Simulation summary

Cs2LiAgTiTe4 in P2 was studied in PBEsol, where its electron effective mass equals 1.38 m_0.

orthorhombic perovskite bismuth indate in Pna2<sub>1</sub>, orthorhombic was studied in r2SCAN, where its heat of formation equals -1.57 eV per atom.

Within PBEsol, an antimony atom occupying a selenium lattice site (Sb<sub>Se</sub>) (site 3 of 4) in wurtz-kesterite Li<sub>2</sub>ZnGeSe<sub>4</sub> (on 1 of 16 sublattice sites) is found to have a substitutional energy of 2.29 eV.

the (11-20) InGeTe<sub>2</sub> surface in R-3m, rhombohedral (film thickness 6.4 Å) was studied in PBEsol, where its surface energy per unit area equals 0.43 J/m2.

A (110) slab of AuAg<sub>4</sub> (parent-cubic {210} orientation, thickness of about 9 Å, with replacement of the outermost silver by copper) was studied in BEEF-vdW, where its electron work function equals 4.58 eV.

Co substituting for Ir (site 2 of 3) in La2Ir5B4 in Fmmm (1 in 15) was studied in PBEsol, where its electronic density of states near the Fermi level (within about 0.4 eV) equals 0.307 states/eV per atom.

Within BEEF-vdW, a neutral Sb vacancy in K2Pb2AsSb in P3m1 (24-atom cell) (remark: doubtful: the moment doesn't fit the electron count, so bands are partly filled on this k-mesh) is found to have a net spin magnetic moment per cell of 0.748 μB and a highest spin moment of any atom of 0.063 μB.

the (001) ThPt<sub>2</sub> surface in I4/mmm, tetragonal (film thickness 14.3 Å) was studied in PBEsol, where its electronic density of states near the Fermi level (within about 0.2 eV) equals 0.332 states/eV per atom.